## orthorhombic GdCoO$_3$ (Pnma)
r2SCAN+U results
effective density of valence states at 300 K: 9.8e+19 per cm³
distance to the next valence band of its spin: 0.02 eV
distance to the valence top of the other spin: 0.09 eV

## SrLa5Al3 (P63/mcm)
r2SCAN results
computed band gap: 0.0 eV

## tetragonal LaFeBC (P4/nmm)
r2SCAN results
states at the Fermi level per eV per atom of its element (La 5d): 0.30
states at the Fermi level per eV per atom of its element (La 4f): 0.040
states at the Fermi level per eV per atom of its element (Fe 3d): 0.52
states at the Fermi level per eV per atom of its element (B 2p): 0.13
states at the Fermi level per eV per atom of its element (C 2p): 0.15

## rhombohedral MgRh$_3$(SO$_4$)$_6$ (R3)
r2SCAN results
states at the Fermi level per eV per atom of its element (Rh 4d): 1.86
states at the Fermi level per eV per atom of its element (S 3p): 0.008
states at the Fermi level per eV per atom of its element (O 2p): 0.18